{"compound": "BaTi2SnO6", "space_group": "Fm-3m", "method": "MACE-MPA-0 (machine-learned potential)", "shear modulus (Hill average) [GPa]": 94.63, "Young's modulus (Hill average) [GPa]": 240.7, "elastic constant C11 [GPa]": 287.9, "elastic constant C12 [GPa]": 119.4, "elastic constant C44 [GPa]": 102.3}